{"compound": "diamond cubic Si", "space_group": "Fd-3m", "system": "Au on Si's site next to interstitial Cr, charge +1, spin 1, about C3v symmetry, nucleus: Au with 4 Si at 2.36 to 2.49 Å and 1 Cr at 2.59 Å, part of the defect, 2.59 Å from the atom with the most spin", "method": "HSE06", "remark": "may be spin-contaminated", "spin density integrated over the atom's Voronoi cell [electrons]": -0.333, "atomic s spin population ρ_s (PAW sphere) [electrons]": -0.007, "site-projected net spin of p character (PAW sphere) [electrons]": -0.172, "atomic d spin population ρ_d (PAW sphere) [electrons]": -0.046}
{"compound": "gas-phase decomplexation of pyridine from Co(CO)(NO)(py)", "system": "py: pyridine", "method": "PBE0-D3(BJ)//ωB97X-D3(BJ)", "remark": "not checked against measurements", "bond dissociation energy (BDE) at 0 K [eV]": 1.29}
{"compound": "gas-phase reaction [ZnMe(NEtMe)]2 → 2 ZnMe(NEtMe)", "method": "ωB97M-V//PBE0-D3(BJ)", "remark": "not checked against measurements", "Gibbs free energy of reaction at 500 K and 1 bar [kJ mol⁻¹]": 26, "Gibbs free energy of reaction at 700 K and 1 bar [kJ mol⁻¹]": -16}
{"compound": "NbAl3", "space_group": "I4/mmm", "system": "V on Nb's site, rich limits set by the pure elements or spontaneous vacancies, ignoring other compounds", "method": "optB86b-vdW on r2SCAN geometries", "remark": "not checked against measurements", "V impurity formation energy in the Nb-rich limit, referenced to bulk V [eV]": 0.67, "V impurity formation energy in the Al-rich limit, referenced to bulk V [eV]": -1.01}